Compound & Space group & System & Functional & Result \\
\hline
YNi6Ge4 & P-6m2 & (0001) surface, slab: large & RPBE & O adsorption energy (RPBE) -0.80 eV \\
Hf$_{3}$SnO$_{8}$ & P1, #1 & - & G0W0 with the Bethe-Salpeter equation (from r2SCAN) & calculated optical band gap (G0W0-BSE) 5.30 eV; lowest zero-momentum exciton energy E$_{X}$ (G0W0/BSE) 5.31 eV; calculated exciton binding energy included in the optical gap 0.50 eV \\